Simulation summary

| Compound | Space group | Functional | Result |
|---|---|---|---|
| tetragonal GeMnRuTi | I-4m2 | r2SCAN | calculated band gap 0.00 eV |
| hexagonal AsAuC | P6_3mc | r2SCAN+rVV10 | net moment 0.00 μB/atom |